monoclinic HfO₂ (space group P2₁/c, #14), O vacancy, threefold-coordinated O site, +2 charge state; hybrid DFT (HSE06) (remark: a lower structure may have been missed; this charge state may not be the stable one); separation between the vacancy site and its nearest O neighbour 2.15 Å; vacancy–Hf distance (3 nearest Hf atoms) 2.28 Å; separation between the vacant lattice site and the 2nd closest neighboring oxygen atom 2.36 Å; distance from the vacancy to the 3rd nearest O atom 2.47 Å
otherwise H-covered Si(110), band of the rock of SiH2 bonded to Cl and Si (mixed with the motion of the slab's own bonds; one mode per cell) at the reacting site before the step SiH2Cl* → SiH* + HCl(g) (at two bonded surface atoms (Si-SiH2Cl and Si-H)), 1.3 nm² cell; r²SCAN+rVV10; vibrational frequency in the harmonic approximation 497 1/cm; harmonic vibrational frequency upon H-to-D isotopic substitution 402 1/cm
Ru(CH3NC(CH3)NCH2)(Me-amd)(CO)2 adsorbed on Ru(10-15), Me-amd: N,N'-dimethylacetamidinate; rev-vdW-DF2 (remark: some starts fell apart, so it may be short-lived); nearest-neighbor distance from adsorbate Ru to surface Ru 2.68 Å; shortest C-Ru distance (adsorbate C, surface Ru) 2.03 Å; shortest N-Ru distance (adsorbate N, surface Ru) 2.13 Å; shortest O-Ru distance (adsorbate O, surface Ru) 2.34 Å; max. C-N bond length (adsorbate) 1.48 Å; longest carbon-carbon bond length in the adsorbate 1.51 Å
low-density a-InGaZnO₄ model with ρ = 5.53 g·cm⁻³, In atom (neighbours O at 2.04, 2.06, 2.18, 2.29 and 2.56 Å; nearest metal Zn at 3.03 Å; 2.84 Å from the defect) at an O vacancy holding one H (charge 0; as H on metal; the missing O was bonded to 3 In and 1 Ga; nearest metals Ga at 1.9 Å, In at 2.3 Å, In at 2.5 Å, In at 2.8 Å and In at 2.9 Å); DFT (r2SCAN) (remark: not checked against measurements; a learned potential made the glass; this method's Ga and In couplings were 30 to 70% too small in two measured radicals; the isotropic part lacks core polarization; this form is never the stable one in HSE06); ¹¹⁵In Fermi contact hyperfine coupling 48.7 MHz; A_min(¹¹⁵In) (hyperfine principal value of smallest magnitude) 38.5 MHz; ¹¹⁵In hyperfine interaction along the principal axis of second-strongest coupling 41.6 MHz; largest-magnitude eigenvalue of the In-115 hyperfine matrix 65.9 MHz
α-cristobalite SiO2(101) with 4.9 single silanols per nm², S atom (in a molecule with no bond to the surface; bonded to H and C; accepting an H bond from O) of intact adsorbed BuSH, coverage 0.61 per nm²; HSE06 ΔSCF on r²SCAN+rVV10 geometries (remark: not checked against measurements); core-level S 2p3/2 binding-energy shift (relative to S bonded to H and C in gaseous BuSH) -0.04 eV
4H-SiC, Si self-interstitial (Siᵢ), 4H polytype, charge +3, spin 1/2, about C3v symmetry, nucleus: C with 4 Si at 1.88 to 1.90 Å, 4.47 Å from the atom with the most spin; hybrid DFT (HSE06) (remark: this charge is never the stable one); ¹³C hyperfine A-tensor eigenvalue closest to zero 5.54 MHz; intermediate-magnitude principal value of the ¹³C hyperfine tensor 5.54 MHz; largest-magnitude principal value of the ¹³C hyperfine tensor 6.51 MHz; core polarisation term of the ¹³C isotropic HFCC 0.09 MHz
Zn at the Σ7 (321)[1̄11] symmetric tilt grain boundary in bcc Mo, area per solute atom of 0.93 nm²; DFT (r2SCAN) (remark: not checked against measurements); solute segregation energy at the fracture surface, lowest-energy site of both surfaces, relative to a substitutional site in bulk Mo (negative means attraction to the surface) -1.40 eV
gas-phase dissociation SiMe3(OAc)⁺ → SiMe2(OAc) + CH3⁺; ωB97M-V//ωB97X-D3(BJ) (remark: not checked against measurements); E_diss at 0 K 4.78 eV
single O₂ molecule in an interstitial position in amorphous 1:5 In-Zn oxide; DD-PBE0 (remark: a learned potential made the glass; not checked against measurements, and a related check on crystals missed; the sites that gave a value needn't be typical); standard deviation of the defect transition level between charge states 0 and -2 across sites neighbouring voids 0.31 eV; standard deviation of the defect transition level between charge states 0 and -1 across sites neighbouring voids 0.35 eV
CaSi2 (space group R-3m), Si on Ca's site; PBEsol + dilute-defect thermodynamics (remark: not checked against measurements); effective defect formation energy E_f,eff from the local Arrhenius slope of concentration at 300 °C, stoichiometric compound 1.27 eV; apparent activation energy of defect formation at 300 °C for a 0.2 at.% Ca excess 4.49 eV; apparent activation energy of defect formation at 300 °C for a 0.2 at.% Si excess 0.00 eV
near-interface Ge vacancy in SiO₂/Si₀.₇₅Ge₀.₂₅(001) (Si₀.₇₅Ge₀.₂₅ pseudomorphic to Si), 6.3 Å into Si₀.₇₅Ge₀.₂₅ from interface 1, local environment 1 Ge + 3 Si; hybrid DFT (HSE06) (remark: one site in one model; a nearby site is lower; a lower state of another sort isn't counted; this method missed its lab check); disproportionation energy U_eff for 2 D^q → D^(q+1) + D^(q−1), q = 0 0.43 eV
CuAu-ordered Ga₀.₅Al₀.₅As, In at the Al position (In_Al), alloy with ordered site occupancies; hybrid DFT (HSE06); only thermodynamically stable charge state 0.00 e
hydrogen-terminated germanium (110) with one Ge-H bond per top-layer atom, etch step (*Ge)(*GeH)2GeH + HF(g) + H2O(g) → (*Ge)(*GeH)GeHF + *GeH2 + H2O(g) (HF breaking the Ge-Ge chain bond, with H2O as the proton's relay), in-plane cell area of 1.36 nm²; transition-state theory on r²SCAN+rVV10 (remark: this method missed its lab check on barriers; a lower path may exist); base-10 logarithm of the first-order rate constant in s⁻¹ for reaction of the adsorbed reactant at 25 °C -23.3; base-10 logarithm of the first-order rate constant in s⁻¹ for reaction of the adsorbed reactant at 250 °C -8.9; base-10 logarithm of the first-order rate constant in s⁻¹ for reaction of the adsorbed reactant at 600 °C -1.3
pristine (100) surface of TiN, reaction [C2H3O2]* + TiCl4 → Cl* + [C2H3O2]TiCl3* at a full inhibitor layer of acetic acid (bound by AcOH → C2H3O2* + ½ H2; 5.6 per nm²), supercell area of 1.78 nm²; r²SCAN+rVV10 (remark: an unconfirmed saddle); d_short(Ti-O) of the reacting pairs at the TS 1.90 Å; transition-state Ti-O distance of the reacting pairs, longer of the two 4.72 Å; d_short(Cl-Ti) of the reacting pairs at the TS 2.45 Å; transition-state Cl-Ti distance of the reacting pairs, longer of the two 2.82 Å
zincblende Si₀.₅Ge₀.₅ (space group F4̄3m, #216), Ge vacancy (V_Ge), an ordered alloy, charge 0, atom: Si with 3 Ge at 2.43 to 2.56 Å and 1 Si at 2.95 Å, 2.0 Å from the defect; DFT (r2SCAN) (remark: metastable, as the same atoms form a lower defect); ground-state Bader charge of Si 0.22 e
Pt(MeCp)Me3 adsorbed on bare monoclinic ZrO2(-111), molecular adsorbate, areal density 0.75 nm⁻²; RPBE-D3//r²SCAN+rVV10 (remark: not checked against measurements); E_slab+ads − E_slab − E_ads,free -0.95 eV
bare Cu(111), one impact of a neutral 35 eV Ar atom, incident along the normal, on a line that passes 0.71 Å from Cu at the top and 1.90 Å from Cu at the top, slab at 0 K; r²SCAN molecular dynamics (remark: one trajectory, not a mean); maximum Ar penetration depth (measured from the highest target atom, negative above it) -0.74 Å; nearest approach of the impinging particle to any copper atom 1.38 Å; maximum Cu recoil energy in the slab 17.77 eV
one Hf atom on free-standing monolayer 1T-PtS2 with two S vacancies, one in each face and as close as they can be; RPBE on r²SCAN+rVV10 geometries (remark: the same calculation in r2SCAN+rVV10 missed its lab check; the empty opening is metastable; a lower state that displaces an atom of the sheet isn't counted; a site away from the opening is lower); adsorption energy at the most stable site, relative to the isolated atom (positive = bound) 7.30 eV; energy relative to an adatom on the pristine sheet at its deepest site -2.62 eV
α-Al₂O₃ (space group R3̄c, #167), H interstitial adjacent to a H interstitial (Hᵢ–Hᵢ), charge -1, spin 1/2, about C1 symmetry, nucleus: Al with 6 O at 1.87 to 2.00 Å and 1 H at 1.91 Å, 1.91 Å from the atom with the most spin; DD-PBE0 on HSE06 geometries (remark: this charge is never the stable one; the isotropic part lacks core polarization); a_iso(²⁷Al) -29.3 MHz; ²⁷Al dipolar hyperfine coupling b (A_∥ = a_iso + 2b) 3.25 MHz
the aqueous cleavage of the Ge-H bond of Ge(GeH3)(OH)2-H (a cluster model of germanium) by OH⁻, 3 further explicit waters, etchant at 1 mol/L, associative path; ωB97M-V/SMD//B3LYP-D4 (remark: this method missed its lab check; ωB97M-V's barriers for Ge and SiGe are far above those from measured etch rates); contribution of the gas-phase electronic energy to Δ‡G at T = 25 °C -45.3 kJ/mol; continuum solvation contribution to the Gibbs energy of activation at 25 °C 75.1 kJ/mol; ZPE correction to the activation free energy at 25 °C 6.9 kJ/mol; thermal correction to ΔH‡ at 25 °C (ZPE not included) -4.4 kJ/mol; −TΔS‡ at 25 °C 62.7 kJ/mol
free pair of neutral manganese and lanthanum atoms, energy: CM frame, scattering: classical, potential: repulsive part, state: lowest found; scalar-relativistic r²SCAN (remark: not checked against measurements); cross section for momentum transfer at an energy of 100 eV 4.03 Å²; cross section for momentum transfer at an energy of 300 eV 2.65 Å²; cross section for momentum transfer at an energy of 1000 eV 1.49 Å²; cross section for momentum transfer at an energy of 3000 eV 0.793 Å²
W(110) (clean surface), reaction Hf(OtBu)4 → C16H35HfO4* + H* (by C-H scission; Hf(OtBu)4 = tetrakis(tert-butoxo)hafnium) at a full inhibitor layer of butanal (bound by butanal → C4H7O* + ½ H2; 4.0 per nm²), less one molecule per cell,, supercell area of 1.48 nm²; r²SCAN+rVV10; reacting C···H separation at the transition state 1.59 Å; reacting H···W separation at the transition state 1.81 Å; reacting C···W separation at the transition state 2.44 Å
silicon at the Σ5 (310)[001] symmetric tilt grain boundary in fcc aluminum, solute on the Al site 2.4 Å away from the interface plane, boundary area of 1.01 nm² per solute atom; DFT (r2SCAN) (remark: this method missed its lab check); segregation energy ΔE_seg from a bulk Al substitutional site (negative if bound) -0.11 eV
tetragonal (P42/nmc) Hf0.5Zr0.5O2 with Y on 6.25% of the cation sites, compensating vacancies on 1.56% of the O sites and uncompensated vacancies on 3.12% of the O sites, stress-free, one quasi-random Hf15Zr15Y2O61 cell; DFT-PBEsol (remark: the same calculation in r2SCAN+rVV10 missed its lab check); ΔE relative to the polar Pca2_1 phase 3.9 meV per formula unit
yttrium- and titanium-doped Pca2_1 ZrO₂ with the two dopants on 12.5% and 6.25% of the cation sites respectively and 3.12% of the O sites vacant for charge compensation, stress-free, Zr₂₆Y₄Ti₂O₆₂ SQS supercell, one configuration; r²SCAN+rVV10 (remark: the polar phase is strongly distorted); effective coordination number (ECN) of Y 6.9; average bond length of Y 2.287 Å; effective coordination number (ECN) of Zr 6.6; average bond length of Zr 2.143 Å; effective coordination number (ECN) of Ti 5.3; average bond length of Ti 1.955 Å
amorphous Ga₂O₃, O atom (bonded to 3 Ga; 2.67 Å from the defect) at an O vacancy holding one H (charge +1; as H on metal; the missing O was bonded to 3 Ga; nearest metals Ga at 1.7 Å, Ga at 1.9 Å, Ga at 2.5 Å, Ga at 3.1 Å and Ga at 3.5 Å); DFT (r2SCAN) (remark: such values missed their lab check; a learned potential made the glass); ¹⁷O QCC (C_Q) 4.89 MHz; EFG asymmetry parameter η 0.66
RuBr₂⁺ formation from gaseous RuOBr₂⁺ by neutral loss of O; ωB97M-V//ωB97X-D3(BJ) (remark: not checked against measurements; a ground state's spin is unsure); E_diss at 0 K 3.89 eV
interstitial H near the interface of Al2O3 on As-terminated In0.5Ga0.5As(001), within the In₀.₅Ga₀.₅As layer, 1.3 Å from In₀.₅Ga₀.₅As–Al₂O₃ interface 2 at that layer's lower (001) face, As termination, bonding to 1 As at net charge +1 and 1 As at -1; DFT (r2SCAN) (remark: one site in one model; one charge is only metastable; not converged with the cell's size; the same calculation in HSE06 missed its lab check); (+1/-1) charge transition level above the VBM of In₀.₅Ga₀.₅As 0.50 eV
bixbyite In₂O₃ (space group Ia3̄, #206), Sb at the In position (Sb_In), In position of site symmetry S₆, defect charge +2, electron-phonon scattering not included; HSE06 (partly with r²SCAN force constants) + T-matrix and Boltzmann transport (remark: the same calculation in r2SCAN missed its lab check on dopants that give free carriers; the defect's scattering is probably a little low); k_L (300 K, defect conc. 1e17 cm⁻³) 12.8 W/m-K; 300 K lattice thermal conductivity at a defect density of 1E18 cm-3 12.7 W/m-K; κ_L at 300 K with 1 × 10¹⁹ defects/cm³ 12.7 W/m-K; lattice thermal conductivity κ_L (300 K, 1e20 defects/cm³) 12.2 W/m-K; κ_L at 300 K with 1 × 10²¹ defects/cm³ 9.79 W/m-K
reaction IrCp(CO)2(g) + 25/4 O2(g) → Ir(s) + 5 CO2(g) + 2 CO(g) + 5/2 H2O(g); r²SCAN+rVV10//rev-vdW-DF2 (remark: this method missed its lab check, putting depositions too far uphill); reaction energy without zero-point or thermal corrections -24.91 eV; Δ_rG at 200 °C, p_i = 1 bar for every gas -26.17 eV; Δ_rG at 300 °C, p_i = 1 bar for every gas -26.45 eV; Δ_rG at 400 °C, p_i = 1 bar for every gas -26.73 eV
the gas-phase reaction Ru(EtCp)2 + H2O → Ru(EtCp)(OH) + EtCpH; transition-state theory on CCSD(T)//PBE0-D3(BJ) (remark: not checked against measurements; the saddle lies below the separated products; the barrier from the reactants' complex may be much higher); log10 of the reaction frequency per molecule (s⁻¹) in 100 Pa of co-reactant at 200 °C -21.0; log10 of the reaction frequency per molecule (s⁻¹) in 100 Pa of co-reactant at 300 °C -16.6; log10 of the reaction frequency per molecule (s⁻¹) in 100 Pa of co-reactant at 400 °C -13.7